[r²SCAN] Sc₅Zn₂Sn in I4/mcm: V/N = 21.3 Å³/atom
[r²SCAN] L12 ErAl₃: CIE L* = 83, a* (CIELAB colour) = -1, CIELAB b* = -2, C* = 2
[r²SCAN+rVV10] Mg₄MnTe₄S in I4̄: slope of E_g versus pressure = -41.4 meV/GPa, computed band gap volume deformation potential = 1.79 eV, computed hydrostatic deformation potential of the lowest direct gap (dE/d ln V) = 1.75 eV, d ln μ/d ln V of the magnetic moment μ = 0.04, bulk modulus B = 43.2 GPa
[r²SCAN] Sc₆MgZn₅ in Immm: formation energy per atom = -0.34 eV atom⁻¹
[r²SCAN] Ca₅Mg₄Ag in P4/mmm: modulus of elasticity in shear = 14.2 GPa, Young's modulus of elasticity = 36.4 GPa, Poisson's ratio ν = 0.29, theoretical density = 2.25 g cm⁻³, bulk modulus B = 28.6 GPa, universal elastic anisotropy index = 2.6
[r²SCAN] Zr₂Ru₅SnSi₂ in P4/mbm: ħω_p = 1.49 eV, square root of the mean-square Fermi velocity = 2.61 ×10⁵ m/s, ρ_0λ product = 68.5 ×10⁻¹⁶ Ω m², lowest plasma frequency ω_p = 0.70 eV, Drude plasma energy (maximum over directions) = 2.39 eV, product of resistivity and electron mean free path along the most favourable axis = 30.6 ×10⁻¹⁶ Ω m²
[r²SCAN] SrMgIn₂Ga in I4̄m2: principal EFG component V_zz at the Ga site = -1.82 ×10²¹ V/m², Ga quadrupolar asymmetry parameter η_Q = 0.00, modulus of the gallium nuclear quadrupole coupling e²Qq/h = 7.51 MHz, highest NQR transition frequency for Ga = 3.76 MHz
[r²SCAN] BaMg₂Pd₂Ga₂ in R3̄m: Fermi-level density of states = 0.55 per eV per atom